Computed values

Recoil-free γ-ray resonance absorption by tin-119 in orthorhombic SnFeTl2F6 (Pmmn, No. 59) was studied in r2SCAN, where its isomeric shift of Sn referred to CaSnO3 or SnO2 equals 3.37 mm/s, its Sn quadrupole splitting equals 1.53 mm/s, its V_zz at the Sn nucleus equals -18.2 ×10²¹ V/m² and its asymmetry parameter of the electric field gradient at Sn equals 0.29.
Within r2SCAN, Ti2GeSi3 (Pmmn) is found to have an electronic DOS at the Fermi energy of 0.22 per eV per atom.
Within r2SCAN, monoclinic ordered ScHf1.5Ti0.5N3 (C2/m, No. 12) is found to have a 3d-projected electron count per Sc site in the occupied bands of 1.6, an E_F-referenced center of mass of the occupied Sc 3d partial DOS of -4.29 eV, a 5d-projected electron count per Hf site in the occupied bands of 2.3, an E_F-referenced center of mass of the occupied Hf 5d partial DOS of -4.96 eV, a 3d-projected electron count per Ti site in the occupied bands of 2.5 and an E_F-referenced center of mass of the occupied Ti 3d partial DOS of -3.22 eV.
tetragonal AlZnSr4 (P4/mmm, No. 123) was studied in r2SCAN, where its cell volume per atom equals 38.2 Å³ per atom.